Calculated properties

Q: What does DFT-r2SCAN give for Al3IrPd2Y3 [P-62m]?
A: The V/N is 19.7 Å³/atom.

Task: estimate the rVV10 result for Mo2S2Se4W [Cm] ([010] axis strained uniaxially by +2.4%).
Answer: V/N 20.7 Å³/atom

Task: estimate the DFT-HSE06 result for ZnZr5 [P4/mmm].
Answer: V/N 21.9 Å³/atom

Task: estimate the PET-OMat-S (machine-learned potential) result for AlIn2Ti2Zr [I4/mmm].
Answer: V/N 19.3 Å³/atom

Q: What does DFT-r2SCAN give for KLa2NbO6 [C2/m] (+2% biaxial strain in the (001) plane)?
A: The V/N is 16.2 Å³/atom.

Task: estimate the DFT-PBEsol result for CoCu2Pt [C2/m].
Answer: V/N 12.3 Å³/atom

Task: estimate the MACE-MPA-0 (machine-learned potential) result for AgInSc2 [Pmmm].
Answer: V/N 21.5 Å³/atom

Task: estimate the DFT-PBEsol result for Al2Ga2N3P [Cmm2].
Answer: V/N 13.0 Å³/atom

Task: estimate the DFT-HSE06 result for Ba3CaFe2O9 [P-3m1] (remark: not the ground state).
Answer: V/N 13.1 Å³/atom

Task: estimate the MS0 result for Cd4S5Sn [I4/mmm] (at 0.5 gigapascals).
Answer: V/N 21.1 Å³/atom

Q: What does DFT (LDA) give for BaIrO6Rh [P312] ([0001] axis strained uniaxially by -0.5%)?
A: The V/N is 14.2 Å³/atom.

Task: estimate the MACE-MPA-0 (machine-learned potential) result for ScRu2P2 [I4/mmm].
Answer: V/N 14.9 Å³/atom

Q: What does MACE-MPA-0 (machine-learned potential) give for WMoSi4C6 [P3m1]?
A: The V/N is 11.2 Å³/atom.

Task: estimate the DFT-r2SCAN result for OSc2 [P63mc].
Answer: V/N 15.6 Å³/atom

Q: What does PET-OMAD-S (machine-learned potential) give for In2Al3PAs4 [I-4m2] (at 4 GPa)?
A: The V/N is 23.0 Å³/atom.

Task: estimate the DFT-PBEsol result for HgSe4SiTl2 [I-42m] (+3% biaxial strain parallel to (100)).
Answer: V/N 27.1 Å³/atom